adsorbate-free Co(0001) against model SiOCH (methylated a-SiO2, 2.8 Si-bound CH3 and 1.4 OH per square nanometre), initial uptake of bis(ethylcyclopentadienyl)ruthenium after the inhibitor (dimethylamino)trimethylsilane (100 Pa; a layer with a one-molecule gap in each cell wherever it stays, which leaves SiOCH with none), p_precursor = 10 Pa by transition-state theory on rev-vdW-DF2//r2SCAN+rVV10 (no better than guessing on published processes) (remark: this method missed its lab check on sticking probabilities; first steps on ideal surfaces, not a film's selectivity; one patch of a glass that a learned potential made; the slab may have a lower form; this approach missed its lab check on selectivity; uptake on Co(0001) is rough; uptake on SiOCH may be too high) => log10 of the uptake rate on Co(0001) over that on SiOCH (250 °C) 16.6, log10 of the uptake rate on Co(0001) over that on SiOCH (350 °C) 13.3